HSE06 hybrid DFT predicts that In4HgSb4S (No. 160) (+1% uniaxial strain along [1-100]) has a volume per atom of 33.6 Å^3/atom.
HSE06 hybrid DFT gives BaVO2 (R-3m) (remark: not the ground state; without LO-TO splitting) a highest Γ-point phonon frequency of 439 1/cm.
r2SCAN meta-GGA gives Al5P2As2Sb (No. 44) (at 4 GPa) a volume per atom of 22.0 Å^3/atom.
DFT (PBEsol) predicts that InNaS2 (No. 156) has a static ε_r of 12.1.
HSE06 hybrid DFT gives CsPN2 (No. 227) a volume per atom of 13.7 Å^3/atom.
DFT-LDA predicts that Sc2GeO4 (R-3m) has an E_f of -2.33 eV atom⁻¹.
DFT (PBEsol) predicts that TiTaSi (No. 69) (remark: without LO-TO splitting) has a highest Γ-point phonon frequency of 448 1/cm.
DFT (PBEsol) gives WV4Hf (No. 216) a direction-averaged ω_p of 2.983 eV, an orientation-averaged ρλ product of 8.674 10⁻¹⁶ Ω m², a Poisson's ratio (Voigt–Reuss–Hill average) of 0.421, a v_L (polycrystal) of 4.822 km s⁻¹, an aggregate shear-wave velocity V_S of 1.780 km s⁻¹ and a θ_D from elastic constants of 245.7 K.
r2SCAN0 predicts that TiSnPtS6 (R3) (at 2 GPa) has a theoretical smallest valence-to-conduction band gap at the same k-point of 2.425 eV.
r2SCAN meta-GGA gives KRhO2 (P63/mmc) (remark: without LO-TO splitting) a highest Γ-point phonon frequency of 544 1/cm.
r2SCAN meta-GGA predicts that PbSi4C5 (No. 82) has a volume per atom of 11.6 Å^3/atom.
r2SCAN+SOC gives Ga2In2PSbN2 (No. 6) a volume per atom of 19.2 Å^3/atom.
HSE06+BSE gives TiLa2MgO6 (No. 12) (+2.4% uniaxial strain along [001]) (remark: doubtful) an E_b^exc of the direct-exciton ground state of 0.764 eV, an optical gap (lowest bright exciton) of 4.214 eV and an index of refraction n at a wavelength of 589 nm accounting for electron-hole attraction of 2.284.
DFT (PBEsol) predicts that calcium metagermanate (CaGeO3) (No. 221) (on the lattice of CaSiO3) has a lowest optical-branch frequency at the BZ center (negative for an imaginary mode) of 212.5 1/cm, a relative permittivity ε_r (electronic contribution, averaged over directions) of 3.988, a polarization-averaged long-wavelength refractive index of 1.997 and a Δn (n_e − n_o) of 0.000.
HSE06 hybrid DFT predicts that HgMg5S2Se2Te2 (No. 1) has a lowest optical-branch frequency at the BZ center (negative for an imaginary mode) of 39.21 1/cm.
r2SCAN meta-GGA gives HgZn4Se2Te3 (R3m) (-2.4% uniaxial strain along [11-20]) (remark: without LO-TO splitting) a highest Γ-point phonon frequency of 219 1/cm.
r2SCAN0 predicts that In6N5As (No. 157) has a theoretical smallest valence-to-conduction band gap at the same k-point of 1.214 eV.
LAK predicts that VSrO2 (No. 166) (on the lattice of CaVO2) has a largest local spin magnetic moment μ_spin of 2.525 Bohr magnetons.
DFT (PBEsol) predicts that Mn2OSe (No. 43) (remark: doubtful: it relaxed to a cell whose proportions differ from the given one's by over 8%) has a volume per atom of 15.9 Å^3/atom.
r2SCAN meta-GGA gives Y3Sc2InN6 (C2/m) a lowest optical-branch frequency at the BZ center (negative for an imaginary mode) of 40.38 1/cm.
r2SCAN meta-GGA gives TaLaMg2O6 (No. 12) a lowest optical-branch frequency at the BZ center (negative for an imaginary mode) of -114.4 1/cm, a relative permittivity ε_r (electronic contribution, averaged over directions) of 3.868 and a polarization-averaged long-wavelength refractive index of 1.967.
rev-vdW-DF2 predicts that Bi2NbTa (No. 25) (+2% biaxial strain in the (010) plane) (remark: doubtful) has an E_strained − E_unstrained of 4.473 meV per atom.
r2SCAN+D3(BJ) gives KNaCa2Br6 (R3) (remark: doubtful: it includes the strain energy of another functional's geometry) an E_f of -2.31 eV atom⁻¹.
r2SCAN meta-GGA predicts that LaRu2SiAs (I4mm) (+1% biaxial strain in the (001) plane, other dimensions held) (remark: without LO-TO splitting) has a highest Γ-point phonon frequency of 360 1/cm.